Al-terminated CsCl-type NiAl(111) with 7.8 O atoms per nm², deposited at random and annealed (2-sample average, 128 Å² lateral cell) was studied in DFT-r2SCAN, where its mean length of the Al–O bonds joining the added atoms to the substrate equals 1.77 Å and its mean length of the Ni–O bonds joining the added atoms to the substrate equals 2.04 Å.

Within PBE0-D3(BJ)//ωB97X-D3(BJ), the gas-phase dissociative electron attachment e⁻ + MoCp(OMe)2 → MoCp(OMe)⁻ + OCH3 (remark: not checked against measurements) is found to have a 0 K thermochemical limit for the reaction of 2.75 eV.

A Ga atom (bonded to 5 O; to 4 O without the defect; 2.48 Å from the defect) at interstitial H (charge +1; as a hydroxyl; nearest metals Ga at 2.4 Å, Ga at 2.5 Å, Zn at 2.8 Å, Zn at 2.9 Å and Zn at 3.3 Å) in amorphous oxide of Ga and Zn in the atomic ratio 2:1 was studied in HSE06 on r²SCAN geometries (remark: such values missed their lab check; a learned potential made the glass; includes a lasting rearrangement of the glass), where its nuclear quadrupole coupling constant C_Q of ⁷¹Ga equals -24.5 MHz.

Within LAK on r²SCAN geometries, a Zn atom (neighbours O at 1.90, 2.04 and 2.20 Å; nearest metal Zn at 2.71 Å; 1.8 Å from the defect) with the most spin in its sphere at an O vacancy (charge +1; the missing O was bonded to 4 Zn; nearest metals Zn at 1.8 Å, Zn at 2.1 Å, Zn at 2.3 Å, Zn at 2.6 Å and Zn at 3.6 Å) in amorphous oxide of In and Zn in the atomic ratio 1:5 (remark: a learned potential made the glass; it may ionize in a larger cell; this form is never the stable one in HSE06) is found to have a l = 0 component of the spin population in the atom's PAW augmentation sphere of 0.061 electrons, a p-projected spin density integrated over the atomic PAW sphere of 0.048 electrons and a d contribution to the atomic spin moment inside the PAW sphere of -0.002 electrons.

Within r²SCAN+rVV10, H/Mo(110) with 28.6 H atoms nm⁻² adsorbed on the originally clean surface (periodic surface cell, 0.84 nm² in area) (remark: a rebuilt layer, which a real surface needn't reach) is found to have an initial mean Bader charge of surface Mo later bonded to 4 added H of -0.07 e, an avg. Bader partial charge, surface Mo carrying 4 added H, after modification of 0.55 e, an initial mean bond distance to back-bonded Mo neighbours, intact bonds, for surface Mo that takes up 4 added H of 2.695 Å and a final mean length of surviving Mo–Mo back bonds at surface Mo coordinated by 4 added H of 2.741 Å.

Sc-substituted GaN in the layered hexagonal phase, kept flat, with Sc at 45.8% cation-site occupancy (cell and ions relaxed to zero stress, single Ga26Sc22N48 SQS cell) was studied in r²SCAN+rVV10, where its cell parameter a equals 3.505 Å and its c-axis length equals 4.509 Å.

CH3NC(CH3)(O)NCH3* dissociation to CH3NC(CH3)(O)NCH2* + H* at the (0001) surface of cobalt was studied in rev-vdW-DF2 (remark: this method missed its lab check), where its activation energy from the adsorbed reactant equals 0.56 eV.

Within DFT-r2SCAN, a Zn atom (neighbours O at 1.89, 1.97, 1.99 and 2.12 Å; nearest metal In at 3.10 Å) in amorphous oxide of In and Zn in the atomic ratio 2:1 (defect-free, melt-quenched sample 2) (remark: not checked against measurements; a learned potential made the glass) is found to have a ΔE_B(Zn 1s, initial state) with respect to the pristine-film Zn average of -0.27 eV.

Within DFT-HSE06, Al_N in wurtzite aluminum nitride in P6_3mc (charge -1, spin 1/2, about Cs symmetry, nucleus: N with 4 Al at 1.85 to 1.93 Å, 3.33 Å from the atom with the most spin, mean of 2 alike) is found to have an isotropic part of the nitrogen-14 hyperfine tensor of 3.49 MHz, a ¹⁴N anisotropic hyperfine constant b (A∥ = a + 2b) of 0.85 MHz, a local spin population from Voronoi analysis of 0.014 electrons, a local s-channel spin population (PAW-sphere projection) of 0.001 electrons and a p-projected spin magnetization within the atom's PAW sphere of 0.009 electrons.

Within ωB97M-V//ωB97X-D3(BJ), gaseous Si(NMe2)2(OEt) (name: bis(dimethylamido)(ethoxo)silicon) is found to have a Si 3p contribution to the orbital occupied by the extra electron at the optimized anion geometry of 39 %, a Si 3s contribution to the orbital occupied by the extra electron at the optimized anion geometry of 22 %, a N 2p contribution to the orbital occupied by the extra electron at the optimized anion geometry of 21 %, a H 1s contribution to the orbital occupied by the extra electron at the optimized anion geometry of 5 %, an O 2p contribution to the orbital occupied by the extra electron at the optimized anion geometry of 5 % and an RMS orbital radius of the additional electron in the relaxed negative ion of 2.0 Å.

Within r²SCAN on r²SCAN+rVV10 geometries, a C atom (in C2H5Zn; bonded to 3 H and C) of reacted ZnEt2 (split into C2H5Zn (on Ir) and C2H5 (on Ir)) on Ir(111), with a quarter layer of O in fcc hollows (2×2) (coverage 0.98 per nm²) (remark: other products may be lower) is found to have a C Bader charge (ground state) of -0.01 e, a final-state Bader charge of C, including the core-hole charge of -1.08 e and a screening electrons gained by the adsorbate with the core hole (Bader count, which overstates charge transfer) of 0.42.

Within HISS, near-interface oxygen vacancy in a-HfO2/a-InGaZnO4 (a-InGaZnO4 side, 6.4 Å from interface 1, local coordination 1 Ga + 2 In + 1 Zn) (remark: one site in one model; shallow levels aren't counted; the defect moves or rebonds away from this site; a lower structure may be missing) is found to have a lowest-formation-energy charge state across the whole amorphous InGaZnO4 band gap of 2 e.

HF-mediated Si–N bond breaking with H3O⁺ participation in the Si(OH)3-N(SiH3)2 cluster model of SiN_x in aqueous media (with 3 extra water molecules treated explicitly, 1 mol L⁻¹ preassembled etchant, via an associative pathway) was studied in ωB97M-V/SMD//B3LYP-D4 (remark: this method missed its lab check; ωB97M-V's Si-N barriers are far below those from measured etch rates), where its ΔG‡ component at 25 °C from the electronic energy in vacuum equals -105.1 kJ mol⁻¹, its continuum solvation contribution to the Gibbs energy of activation at 25 °C equals 91.1 kJ mol⁻¹, its zero-point energy contribution to the Gibbs free energy of activation at 25 °C equals 10.5 kJ mol⁻¹, its thermal enthalpy contribution to the Gibbs free energy of activation at 25 °C equals -0.1 kJ mol⁻¹ and its activation entropy term −TΔS‡ at 25 °C equals 56.8 kJ mol⁻¹.

C2H6 adsorbed on Si/Ti-terminated Ti5Si3(0001) was studied in rev-vdW-DF2 (remark: the program warned about an electronic state), where its maximum C-H bond length within the adsorbate equals 1.12 Å and its d(C–C) in the adsorbate equals 1.52 Å.

Within r²SCAN+rVV10, one He atom in Si32C16O48H32 supercell representing OSG (SiCOH) with one CH2 bridge per three oxygen bridges (TS at the diffusion bottleneck of one supercell, ring containing 8 Si, 2 C and 6 O, centred 1.22 Å from the nearest atom of the undistorted network, closest approach He···H 2.13 Å) (remark: the glass is a bond-switching model) is found to have a net Bader charge of the helium atom of -0.02 e, a maximum atomic displacement of the glass of 1.05 Å and a deformation energy of the glass of 0.13 eV.

Within r²SCAN+rVV10 on rescaled rev-vdW-DF2 geometries, substitutional P at the Si site 2.5 Å below the Ni/Si-terminated NiSi(111) surface (lattice parameters b < a < c) (remark: the same calculation in rev-vdW-DF2 missed its lab check on pure metals) is found to have a ΔE_sub (P from PH3(g) − 3/2 H2(g), Si to Si(s)) of -0.10 eV and an energy change on moving the impurity to this site from an equivalent site 4.9 Å below the surface of -0.06 eV.

Within r²SCAN + transition-state theory with a kT/h prefactor, a Si dangling bond with mixed back-bonding (two C, one N) near nitrided-SiO2-covered 4H-SiC(11-20) (0.6 Å into the 4H-SiC from interface 1, total charge 0, reaction: Si• + HF → Si-F + H) (remark: one path at one site in one model; the products have a lower arrangement; not checked against measurements) is found to have a zero-point-corrected log10 of the reverse reaction rate in s⁻¹ at 125 °C of -1.3 and a zero-point-corrected log10 of the reverse reaction rate in s⁻¹ at 400 °C of 4.7.

Within PBEsol on r²SCAN+rVV10 geometries, Zr-for-Hf substitution at the (010)-plane 180° ferroelectric domain wall in o-phase (Pca2_1) Hf0.5Zr0.5O2 (with the tetragonal pattern kept and the polar layers in register, cations ordered in planes that alternate along c, at +1% biaxial strain across the polar axis, charge 0, defect at (0, 0, 0) of the non-polar parent's cell, one defect per 53 Å² of wall, wall moving with oxygen staying in its cation tetrahedron) (remark: not checked against measurements) is found to have an activation energy for the domain wall to step through the defect (easier direction) of 0.136 eV, a migration barrier for the domain-wall step through the defect, harder direction of 0.158 eV, an overall DW propagation barrier across the defect site (easier direction) of 0.195 eV, an overall migration barrier of the domain wall past the defect in the harder direction of 0.197 eV and a total barrier to moving the same area of domain wall with no defect present of 0.179 eV.

MoOBr2 adspecies on the Si termination of Mo3Si(110) was studied in rev-vdW-DF2, where its maximum Mo-Br bond length within the adsorbate equals 2.81 Å and its Mo-O bond length of the adsorbed species equals 2.04 Å.

Within LAK on r²SCAN geometries, an O atom (bonded to 2 In, 1 Ga and 1 Zn; 3.12 Å from the defect) at an O vacancy holding one H (charge -1; as H on metal; the missing O was bonded to 2 Ga and 1 Zn; nearest metals Zn at 1.6 Å, Ga at 1.8 Å, Ga at 1.9 Å, Zn at 3.2 Å and In at 3.3 Å) in InGaZnO4 (amorphous) (remark: such values missed their lab check; a learned potential made the glass; it may ionize in a larger cell; metals trap two of the electrons, and in HSE06 such forms are almost never as stable as charge +1) is found to have a ¹⁷O quadrupole coupling constant (C_Q) of 2.05 MHz.

Within optB88-vdW//rev-vdW-DF2, the CH3NH adsorbate on Rh(111) (remark: the same calculation in rev-vdW-DF2 missed its lab check) is found to have a formation energy relative to CH4(g), NH3(g) and H2(g) of 0.30 eV.

S_O in monoclinic hafnium oxide (charge +1, spin 1/2, on the O site with 3 Hf at a mean 2.08 Å, about C1 symmetry, nucleus: O with 3 Hf at 2.07 to 2.14 Å, 2.58 Å from the atom with the most spin) was studied in r²SCAN on HSE06 geometries (remark: this charge is never the stable one), where its C_Q(¹⁷O) equals -1.21 MHz and its local spin population from Voronoi analysis equals 0.029 electrons.

the gas-phase reaction NbF3 → NbF2 + F was studied in ωB97M(2)//PBE0-D3(BJ) (remark: not checked against measurements; a ground state's spin is unsure), where its bond dissociation enthalpy, ΔH_298 equals 547.6 kJ mol⁻¹.

Within r²SCAN-D4//ωB97X-D3(BJ), dissociative electron ionisation of an isolated CHF2CF2 molecule into C2F4⁺, atomic hydrogen and 2 outgoing electrons (parent molecule: 1,1,2,2-tetrafluoroethyl radical) (remark: not checked against measurements) is found to have a 0 K thermochemical limit for the reaction of 11.78 eV.